Computed values

[GGA-PBEsol] tin monocarbide in R3̄m: DOS within ~0.2 eV of EF = 0.145 states/eV per atom